Calculated properties

Compound  Symmetry  System  Method  Result
Pt3SeS3Te2  P3m1  -  LDA  density of states within about 0.2 eV of the Fermi level 0.371 states/eV per atom
ScIr2Ga2  I4/mmm  on the lattice of LaIr2Ga2  LDA  density of states within about 0.2 eV of the Fermi level 0.547 states/eV per atom
Cu6 Ni1 Pt1  P4/mmm, tetragonal  -  LDA  density of states within about 0.2 eV of the Fermi level 0.514 states/eV per atom
Ru1 Zn1 Zr2  P4/mmm, tetragonal  -  LDA  density of states within about 0.2 eV of the Fermi level 0.488 states/eV per atom
Mo1 Si2 Ta3  Cmmm, orthorhombic  -  mBEEF  density of states within about 0.2 eV of the Fermi level 0.587 states/eV per atom
Ba1 Cu1 Ir2  R3m, rhombohedral  -  r²SCAN  density of states within about 0.2 eV of the Fermi level 1.022 states/eV per atom; mean Fermi velocity 2.483 10⁵ m/s
C1 Ge4 Si3  P3m1, trigonal  -  GFN1-xTB (tight binding)  density of states within about 0.2 eV of the Fermi level 0.133 states/eV per atom
La2PdIrAl4  Amm2  -  r²SCAN  density of states within about 0.2 eV of the Fermi level 0.691 states/eV per atom
Nb2Ni  I4/mcm  -  PBEsol  density of states within about 0.2 eV of the Fermi level 1.179 states/eV per atom; shear modulus (Hill average) 65.41 GPa; Young's modulus (Hill average) 177.6 GPa; elastic constant C11 297.4 GPa; elastic constant C12 180.9 GPa; elastic constant C13 145.9 GPa
Zr3Au  P4/mmm  -  r²SCAN  density of states within about 0.2 eV of the Fermi level 0.731 states/eV per atom; mean Fermi velocity 3.037 10⁵ m/s; shear modulus (Hill average) 45.41 GPa; Young's modulus (Hill average) 120.3 GPa; elastic constant C11 183.2 GPa; elastic constant C12 59.14 GPa
C3 Pt1 Si3 Sn1  Pm, monoclinic  -  rSCAN  density of states within about 0.2 eV of the Fermi level 0.177 states/eV per atom
Cu2 Fe1 Sn4  I4/mmm, tetragonal  -  optB86b-vdW  density of states within about 0.2 eV of the Fermi level 0.481 states/eV per atom
Bi1 Cu3 Se4  C2/m, monoclinic  -  HSE06  density of states within about 0.2 eV of the Fermi level 0.314 states/eV per atom
As2 Ba1 Ni2  P-3m1, trigonal  -  AM05  density of states within about 0.2 eV of the Fermi level 0.604 states/eV per atom
Mo2RuAg  P4mm  -  optB88-vdW  density of states within about 0.2 eV of the Fermi level 0.947 states/eV per atom; mean Fermi velocity 2.739 10⁵ m/s
Ba2 Cu1 O3  Immm, orthorhombic  -1% [001] uniaxial strain  r2SCAN+rVV10  density of states within about 0.2 eV of the Fermi level 0.112 states/eV per atom; energy relative to the unstrained cell 0.756 meV/atom; uniaxial stress, positive in tension -1.450 GPa